{"formula": "magnesium nitride", "sg": "P6₃/mmc, no. 194", "xc": "hybrid DFT (HSE06)", "calculated least direct gap [eV]": 2.51, "observed": "Mg3N2 (anti-bixbyite, Ia-3): band gap 2.8 eV"}
{"formula": "β-Sr2SiO4", "sg": "P21/c", "xc": "hybrid DFT (HSE06)", "calculated least direct gap [eV]": 6.37, "calculated band gap with spin-orbit coupling [eV]": 6.34}
{"formula": "sodium bismuth oxide Na₁₂Bi₄O₁₁", "sg": "Cm, no. 8", "xc": "hybrid DFT (HSE06)", "calculated least direct gap [eV]": 1.83}
{"formula": "gadolinium metaborate", "sg": "P1̄, no. 2", "xc": "hybrid DFT (HSE06)", "calculated least direct gap [eV]": 7.57}
{"formula": "lutetium copper oxide LuCuO₂", "sg": "R3̄m, no. 166", "xc": "hybrid DFT (HSE06)", "calculated least direct gap [eV]": 4.08}
{"formula": "BaF₅NW", "sg": "P2₁, no. 4", "xc": "HSEsol", "calculated least direct gap [eV]": 4.29, "calculated band gap with spin-orbit coupling [eV]": 4.23, "density [g/cm³]": 5.56, "energy above competing phases [meV/atom]": 49}
{"formula": "ordered AgInTe₁.₅Se₀.₅", "sg": "C2, no. 5", "xc": "hybrid DFT (HSE06)", "calculated least direct gap [eV]": 0.95, "calculated band gap with spin-orbit coupling [eV]": 0.76}
{"formula": "Sb3AsO6", "sg": "P213", "xc": "hybrid DFT (HSE06)", "calculated least direct gap [eV]": 4.95, "calculated band gap with spin-orbit coupling [eV]": 4.79, "density [g/cm³]": 3.34, "energy above competing phases [meV/atom]": 60}
{"formula": "silver bismuth oxide Ag₄Bi₂O₅", "sg": "Pmm2, no. 25", "xc": "DFT (r2SCAN)", "calculated least direct gap [eV]": 0.22}
{"formula": "intermetallic ZrAuIn", "sg": "F4̄3m, no. 216", "xc": "hybrid DFT (HSE06)", "calculated least direct gap [eV]": 0.88}
{"formula": "ordered Mg₀.₅Cd₂.₅As₂", "sg": "Pbca, no. 61", "xc": "hybrid DFT (HSE06)", "calculated least direct gap [eV]": 0.58}
{"formula": "rocksalt magnesium selenide", "xc": "hybrid DFT (HSE06)", "calculated least direct gap [eV]": 3.54, "calculated band gap with spin-orbit coupling [eV]": 2.51, "density [g/cm³]": 4.20, "energy above competing phases [meV/atom]": 16, "observed": "density 4.21 g/cm³ (rock salt); MgSe (zincblende, F-43m): band gap 4.0 eV"}
{"formula": "Al₆As₁₀Ga₃LiSn", "sg": "R3m, no. 160", "xc": "hybrid DFT (HSE06)", "calculated least direct gap [eV]": 1.91}
{"formula": "palladium tin sulfide PdSnS", "sg": "Pca2₁, no. 29", "xc": "hybrid DFT (HSE06)", "calculated least direct gap [eV]": 0.51}
{"formula": "scandium tin telluride Sc₂Sn₃Te₆", "sg": "C2/m, no. 12", "xc": "hybrid DFT (HSE06)", "calculated least direct gap [eV]": 0.83}
{"formula": "GaGeSe", "sg": "P-3m1", "xc": "hybrid DFT (HSE06)", "calculated least direct gap [eV]": 0.76, "calculated band gap with spin-orbit coupling [eV]": 0.66}